First-principles data

Crystal, System, Functional, Remark, Em of the Ag interstitial/interstitialcy along [-101] [eV], Em of the Ag interstitial/interstitialcy along [1-21] [eV]
Ag diffusion along the coincidence interface of Cu(111) with β-Si3N4(0001), "matched at 9:1 surface cells, rotated by 0°, Si3N4 strained by -0.3% and -0.3%", RPBE, the same calculation in r2SCAN missed its lab check; an idealized interface; may depend on the cell's width, 1.78, 1.78